First-principles data

| compound | space group | method | remark | result |
|---|---|---|---|---|
| CaCu2O4 | Pmna | DFT (r2SCAN) | - | electronic contribution to the dielectric constant 6.56; lattice contribution to the static dielectric constant 3.37; optical refractive index 2.56; birefringence 0.797; below-gap reflectance 0.192; clamped-ion polarisability 13.2 Å³ per formula unit |
| ZnAl2SiO6 | C2/c | DFT (r2SCAN) | - | root-mean-square displacement of Zn along one axis at 298 K 0.103 Å; root-mean-square displacement of Al along one axis at 298 K 0.078 Å; root-mean-square displacement of Si along one axis at 298 K 0.076 Å; root-mean-square displacement of O along one axis at 298 K 0.104 Å |
| Zn3BeSe4 | P-43m | DFT (r2SCAN) | signs depend on the cell's orientation | piezoelectric constant d14 -0.9 pC/N |
| ScRhTe | F-43m | DFT (r2SCAN) | - | largest thickness-shear coupling k² 0.6 %; highest transverse thin-film piezoelectric coefficient e31,f 0.29 C m⁻²; maximum energy harvesting figure of merit 0.47 GPa |